Computed values

Within DFT (PBEsol), Cs$_{4}$SnTeS$_{3}$ [Cc] is found to have a m$_{e}$* of 0.52 m₀. Sn$_{2}$SSe [Amm2] was studied in r²SCAN+rVV10, where its m$_{e}$* equals 0.19 m₀. HfZr$_{2}$TiO$_{8}$ [I-42m] (-3% uniaxial strain along [100]) was studied in DFT (PBEsol), where its m$_{e}$* equals 3.09 m₀. A freestanding sheet of AgP$_{2}$BiSe$_{6}$ was studied in revPBE+D3(BJ), where its m$_{e}$* equals 0.21 m₀. KLaZr$_{2}$O$_{6}$ [I-42m] was studied in DFT (PBEsol), where its m$_{e}$* equals 3.17 m₀. Ca2MgZn3O6 [R3] (-2% biaxial strain in the (0001) plane) was studied in PBE+D3(BJ), where its m$_{e}$* equals 0.26 m₀. Li$_{2}$SbNbO$_{6}$ [R-3] (-2% uniaxial strain along [11-20]) was studied in DFT (PBE) (remark: doubtful), where its m$_{e}$* equals 0.70 m₀. Within mBJ, Sn$_{2}$GaNbO$_{6}$ [P4/mmm] (remark: doubtful) is found to have a m$_{e}$* of 0.52 m₀. KLiTa$_{2}$O$_{6}$ [Pmm2] (-0.8% uniaxial strain along [010]) was studied in DFT (PBE), where its m$_{e}$* equals 0.48 m₀. YScAl$_{2}$N$_{4}$ [Pmm2] (-4.5% uniaxial strain along [100], other dimensions held) was studied in r²SCAN+rVV10, where its m$_{e}$* equals 0.35 m₀. Within DFT (LDA), KSrCO$_{3}$F [P-6m2] (+4.5% uniaxial strain along [0001], other dimensions held) is found to have a m$_{e}$* of 0.58 m₀. In$_{3}$GaP$_{4}$ [P-43m] (-2% biaxial strain in the (001) plane) was studied in PW91, where its m$_{e}$* equals 0.07 m₀. When BaO (phase not stated) is measured, the electron mass is 0.86 m_e (500 to 700 K, polaron, Hall mobility). NiAs-type BaO [P63/mmc] was studied in r²SCAN+D4, where its m$_{e}$* equals 0.54 m₀. As measured, unstrained ZnSe (F-43m) has an electron mass of 0.16 m_e (zone-centre band edge, estimated for 0 K). Within DFT (r2SCAN), 6H-ZnSe [P6$_{3}$mc] (+3% uniaxial strain along [1-100], other dimensions held) is found to have a m$_{e}$* of 0.13 m₀. InGaAlP$_{3}$ [Cm] (-1.5% uniaxial strain along [010]) was studied in RPBE (remark: doubtful), where its m$_{e}$* equals 0.13 m₀. Within DFT (r2SCAN), LiLa$_{2}$FeO$_{6}$ [R-3] (+1.2% biaxial strain in the (0001) plane) is found to have a m$_{e}$* of 1.55 m₀.